A (100)-cut slab of CuKO2 (~9 Å thick, outermost K replaced by Cs) was studied in r2SCAN, where its ionisation energy equals 3.4 eV. ordered GaAs0.8Sb0.2(100) surface (No. 82) (9.1-Å-thick slab) was studied in sX-LDA, where its ionisation energy equals 4.9 eV. Within PBEsol, Ag2NaCl3(001) surface (No. 139) (16.4-Å-thick slab) is found to have an ionisation energy of 5.6 eV. Within PBEsol+D3, a two-dimensional crystal of monoclinic GaTe (layer count 2) is found to have an ionisation energy of 5.0 eV. Measurements on GaTe (C2/m) find an ionisation energy of 4.95 eV. A two-dimensional crystal of ZrTeS4 (No. 12) (1L nanosheet) was studied in rVV10, where its ionisation energy equals 6.3 eV. Within LDA, a two-dimensional crystal of CdAg2P2S6 (No. 15) (layer count 2) is found to have an ionisation energy of 6.3 eV. Within LDA, In5N4P(11-20) surface (No. 160) (3.6-Å-thick slab) is found to have an ionisation energy of 5.6 eV. Within HSE06, BiAgSrBa(110) surface (No. 216) (5.7-Å-thick slab) is found to have an ionisation energy of 2.9 eV.